DFT results

The point defect Ti$_{\mathrm{i}}$ in baddeleyite-type hafnium oxide (μ$_{tot}$(q = +3) = 1 μB, μ$_{tot}$(q = +2) = 0 μB) was studied in HISS (remark: the spin is unsure; a lower electronic state was found; such values missed their lab check), where its full width at half maximum of the emission band at 0 K for electron capture at charge +3 equals 0.51 eV. Within HSE06, the point defect Au$_{\mathrm{i}}$ in 4H-silicon carbide (overall spin moment 0 μB when the defect charge is +1, 1 μB when it is 0, metastable arrangement when it is +1) (remark: one charge is never the lowest (negative U); such values missed their lab check) is found to have a full width at half maximum of the emission band at 0 K for electron capture at charge +1 of 0.33 eV and an emission FWHM at 0 K for hole capture in charge state 0 of 0.33 eV. Within HSE06, the Vac$_{\mathrm{Si}}$-Vac$_{\mathrm{N}}$ complex in β-silicon nitride (N site type: 3 × Si at mean 1.73 Å, spin polarization 3 μB at q = +2 and 2 μB at q = +1) (remark: the same atoms are lower as another defect; the spin is unsure; such values missed their lab check) is found to have a full width at half maximum of the emission band at 0 K for electron capture at charge +2 of 0.48 eV.